Computed values

Compound; Space group; Case; Method; Remark; Result
rhombohedral BaTiO3; R3m; Fe on Ba's site, with the pure elements as reservoirs; rev-vdW-DF2 with HSE06 band edges; not checked against measurements; "defect formation energy at mid-gap 5.56 eV; defect charge state q (EF at midgap) 1 e"
monoclinic hafnium oxide; P21/c; Nb substitutional on Hf (Nb(Hf)), with the pure elements as reservoirs; HSE06; "a hybrid suits this metal reservoir poorly; not checked against measurements"; "defect formation energy at mid-gap 2.40 eV; defect charge state q (EF at midgap) 1 e; ΔEf(q = +1) with the Fermi energy at the VBM -0.44 eV; ΔEf(q = 0) with the Fermi energy at the VBM 3.31 eV; ΔEf(q = -1) with the Fermi energy at the VBM 7.82 eV"
AlSb; F-43m; interstitial Na, with the pure elements as reservoirs; HSE06; "a lower state may be missing; not checked against measurements"; "defect formation energy at mid-gap 0.44 eV; defect charge state q (EF at midgap) 1 e; ΔEf(q = +1) with the Fermi energy at the VBM -0.44 eV"
rutile SnO2; P42/mnm; interstitial Si, with the pure elements as reservoirs; r2SCAN with HSE06 band edges; "a lower state may be missing; an unsure finite-size correction; not checked against measurements"; "defect formation energy at mid-gap -4.02 eV; defect charge state q (EF at midgap) 4 e"
gamma-InSe; R3m; N on Se's site, on the 3a site with 3 In neighbours at a mean 2.65 Å, with the pure elements as reservoirs; r2SCAN+rVV10 with HSE06 band edges; not checked against measurements; "defect formation energy at mid-gap 2.70 eV; defect charge state q (EF at midgap) -1 e"
ordered In0.75Al0.25As; P-43m; interstitial Cl (Cl(i)), an ordered alloy, with the pure elements as reservoirs; rev-vdW-DF2 with HSE06 band edges; "a lower state may be missing; not checked against measurements"; "defect formation energy at mid-gap 0.43 eV; defect charge state q (EF at midgap) 1 e"
LiNbO3-type lithium tantalate; -; N substitutional on O (N(O)), with the pure elements as reservoirs; HSE06; not checked against measurements; "defect formation energy at mid-gap 4.81 eV; defect charge state q (EF at midgap) -1 e; ΔEf(q = +4) with the Fermi energy at the VBM -3.74 eV; ΔEf(q = -1) with the Fermi energy at the VBM 7.55 eV"
indium nitride (InN); -; Si substitutional on N (Si(N)), with the pure elements as reservoirs; rev-vdW-DF2 with HSE06 band edges; "an unsure finite-size correction; not checked against measurements"; "defect formation energy at mid-gap 0.56 eV; defect charge state q (EF at midgap) 4 e"
ordered Hf0.5Zr0.5O2; P-1; Er substitutional on Zr (Er(Zr)), an ordered alloy, with the pure elements as reservoirs; HSE06; "a hybrid suits this metal reservoir poorly; the guest's 4f shell is frozen; not checked against measurements"; "defect formation energy at mid-gap 1.00 eV; defect charge state q (EF at midgap) -1 e; ΔEf(q = +1) with the Fermi energy at the VBM 1.99 eV; ΔEf(q = -1) with the Fermi energy at the VBM 3.73 eV"
BiSbTe3; P2/m; Ta substitutional on Bi (Ta(Bi)), an ordered alloy, with the pure elements as reservoirs; rev-vdW-DF2 with HSE06 band edges; "an unsure finite-size correction; not checked against measurements"; "defect formation energy at mid-gap 0.69 eV; defect charge state q (EF at midgap) 2 e"
monoclinic gallium oxide; -; interstitial Pd (Pd(i)), with the pure elements as reservoirs; HSE06; "a lower state may be missing; a hybrid suits this metal reservoir poorly; not checked against measurements"; "defect formation energy at mid-gap 3.49 eV; defect charge state q (EF at midgap) 1 e; ΔEf(q = +4) with the Fermi energy at the VBM -3.06 eV; ΔEf(q = +2) with the Fermi energy at the VBM -0.71 eV; ΔEf(q = +1) with the Fermi energy at the VBM 1.38 eV; ΔEf(q = 0) with the Fermi energy at the VBM 4.18 eV"
4H-silicon carbide; -; P substitutional on Si (P(Si)), on the 2a site with 4 C neighbours at a mean 1.88 Å, with the pure elements as reservoirs; HSE06; not checked against measurements; "defect formation energy at mid-gap 0.83 eV; defect charge state q (EF at midgap) 1 e; ΔEf(q = +1) with the Fermi energy at the VBM -0.74 eV"